Simulation summary

With RPBE//rev-vdW-DF2, we obtain for OH adsorbed on the (111) face of rhodium already covered with 1.9 cyclopentadienyl ligands per square nanometer (periodic surface cell of 1.57 square nanometres) (remark: the same calculation in rev-vdW-DF2 missed its lab check on clean surfaces) a reaction energy of formation from gaseous H2O and gaseous H2 of 0.51 eV.

With ωB97X-D3(BJ), we obtain for the reactant complex of the gas-phase oxidative addition Ru(CH3)Cp(CO) + HBr → RuH(CH3)CpBr(CO) (singlet) a ΔS(298 K, 1 bar) relative to separated reactants of -145.1 J/(mol K) and a sum of Hirshfeld atomic charges Σq over the fragment from reactant 1 of -0.18 e.

With HSE06 on r2SCAN+rVV10 geometries, we obtain for orthorhombic antipolar HfO2 (space group No. 61, Pbca) containing scandium on 12.5% of its cation sites and charge-balancing oxygen vacancies on 3.12% of its O sites (epitaxially strained to the (111) plane of the polar phase at +2% biaxial strain, in its own lowest-energy orientation, single Hf28Sc4O62 SQS) (remark: not checked against measurements) a computed band gap (counting any defect levels) of 5.42 eV.

With HSE06, we obtain for a Re atom occupying an In lattice site in ordered In0.25Al0.75As (P-43m) (atomically ordered alloy) a lowest stable charge state of -1 e.

With r2SCAN, we obtain for a Ga atom (bonded to 5 O; to 4 O without the defect; 3.81 Å from the defect) at interstitial H (charge +1; as a hydroxyl; nearest metals Ga at 2.5 Å, Ga at 2.6 Å, Ga at 2.8 Å, Ga at 2.9 Å and In at 3.1 Å) in amorphous InGaO_x (In/Ga = 1/2) (remark: such values missed their lab check; a learned potential made the glass; includes a lasting rearrangement of the glass) a ⁷¹Ga C_Q of -17.0 MHz and a η (EFG) of 0.87.

With r2SCAN+rVV10 on rescaled r2SCAN geometries, we obtain for Cl bound to the Ni vacancy in Ni3Si (trinickel silicide) (Pm-3m) (Cl coordinated by 4 Ni and 4 Si, vacancy formation energy included, Cl referenced to Cl2 gas and removed Ni to elemental Ni) (remark: not checked against measurements) an energy of solution ΔE_sol (ZPE not included) of 3.89 eV and an E_sol incl. r2SCAN ZPE of 3.93 eV.

With HSE06-D3(BJ)//r2SCAN+rVV10, we obtain for the reaction Ge-O-H* + TiCl4 → Ge-O-TiCl3* + HCl (next cycle's ligand exchange; following O-H* + GeCl4 → O-GeCl3* + HCl and then O-GeCl3* + H2O → O-GeCl2(OH)* + HCl and then O-GeCl2(OH)* + H2O → O-GeCl(OH)2* + HCl and then O-GeCl(OH)2* + H2O → O-Ge(OH)3* + HCl; the grafted Ge is bonded to one O of the surface) on α-cristobalite SiO2(101) surface with 4.9 single silanol groups/nm² (computational cell spanning 1.63 nm^2) (remark: r2SCAN+rVV10 missed its lab check on barriers) a barrier height ΔE‡ referenced to the adsorbed reactant state of 0.80 eV, a ΔE‡ relative to separated reactants of -0.06 eV, a reverse activation barrier Ea,r with respect to the adsorbed products of 0.81 eV and an effective activation barrier E_eff (maximum height of any state above any preceding state, desorption included) of 0.80 eV.

With PBEsol + non-self-consistent spin-orbit coupling on rescaled r2SCAN geometries, we obtain for a free-standing 1.25 nm diameter [0001] nanowire of Pt2Al3 (P-3m1) (40 atoms per repeat, as Al24Pt16, 300 K, current along the wire) (remark: not checked against measurements) a ballistic conductance for a Fermi level shift of -0.2 eV of 6.94 G₀, a ballistic conductance for a Fermi level shift of -0.1 eV of 6.93 G₀, a ballistic conductance for a Fermi level shift of +0.1 eV of 6.50 G₀ and a ballistic conductance for a Fermi level shift of +0.2 eV of 6.49 G₀.

With a collision-limit estimate on ωB97M-V//PBE0-D3(BJ), we obtain for the gas-phase reaction TiMe(OMe)3 → Ti(OMe)3 + Me (remark: not checked against measurements) a common logarithm of an upper bound on the high-pressure-limit rate constant in s⁻¹ at 200 °C of -6.6, a common logarithm of an upper bound on the high-pressure-limit rate constant in s⁻¹ at 300 °C of -2.2 and a common logarithm of an upper bound on the high-pressure-limit rate constant in s⁻¹ at 400 °C of 0.9.

With HSE06 on r2SCAN geometries, we obtain for β-Ga2O3:La (C2/m) with [La] = 3.2×10²¹ cm⁻³ (8.33% of the Ga sites) (periodic supercell, dopant charge state q = 0, site next to 6 O, undoped r2SCAN cell parameters, SOC not included) (remark: not checked against measurements; the host is distorted throughout the cell) a number of free carriers each dopant contributes to the host bands of 0.00.

Calculations on a Ga atom occupying an Al lattice site next to a native O interstitial in α-aluminum(III) oxide (R-3c) (ground-state configuration in each charge state) with DD-r2SCAN (remark: not checked against measurements) yield a relaxation volume ΔV_rel of the +1 charge state, Fermi energy at the valence band edge of 12.1 Å^3 and a relaxation volume (charge state +1, electron reservoir at the CBM) of 20.2 Å^3.

With LC-ωPBE-D3(BJ)/SMD//B3LYP-D4, we obtain for H3O⁺-promoted hydrolysis of the Si–O bond in the Ga silicate model cluster SiF3-OGa(OH)2(H2O) in water (with 3 extra explicit water molecules and 1 M etchant, via an associative route) (remark: this method missed its lab check; in ωB97M-V/SMD it lies below a neighboring minimum, so is no barrier from that side; includes the metal's uptake of water; the metal may hold too few waters; forms with a further bridge, which can be much lower, were left out) a ΔG of TS2 vs. separated reactants (H transfer, 25 °C) of 7.7 kJ mol⁻¹.